Q: What does r²SCAN+rVV10 give for the (010) ZnHg2BaS4 surface (space group I222)?
A: The ionization energy (IE) calculated with a semilocal XC functional is 6.64 eV and the semilocal EA is 5.22 eV.

Q: What does r²SCAN+rVV10 give for the (10-14) TlBO3 surface (space group R-3c)?
A: The ionization energy (IE) calculated with a semilocal XC functional is 7.19 eV and the semilocal EA is 5.94 eV.